{"compound": "hafnium(IV) sulfide", "space_group": "R-3m", "system": "two-dimensional crystal, 1-layer slab", "method": "HSE06+D3", "EA [eV]": 4.90}